DFT results

Within rev-vdW-DF2 on r2SCAN+rVV10 geometries, the reaction Si-Si + HF → Si-F + H-Si of one molecule with one Si-Si bond in H12Si108 model of a-Si:H with 10% H (at one 2.43 Å bond picked for a low product, with the attacked Si bonded to 4 Si, and the leaving Si to 4 Si at angles of 62°, 91° and 119° to the bond) (remark: the same calculation in r2SCAN+rVV10 missed its lab check on reaction energies; a learned potential made the glass; some cells of the glass have a lower form) is found to have an E(product) − E(empty glass) − E(free molecule) of -2.05 eV.
the reaction C2H2* → 2 CH* on Rh(111) precovered with 4.0 C per nm² (1.01 nm² cell) was studied in harmonic transition-state theory on RPBE//rev-vdW-DF2 (remark: the barrier may be far too high, as the top wasn't joined to the reactant; any barrier to entering the layer is left out; no saddle, as the path falls straight to the products), where its log10(reaction probability per collision from the gas) at 300 °C, site blocking by the layer ignored equals 0.0.